| Formula | Space group | Method | Atomic volume [Å³/atom] |
|---|---|---|---|
| trigonal As2 In6 P3 Sb1 | P31m | PET-MAD-S 1.6 (machine-learned potential) | 28.0 |